Computed values

| Formula | Space group | Case | Functional | Remark | Substitution energy [eV] |
|---|---|---|---|---|---|
| Al$_3$Cu$_2$Ni | P2/m | Co on the Ni site, 1 out of 4 | DFT-LDA | doubtful: it includes the strain energy of another functional's geometry | -0.1 |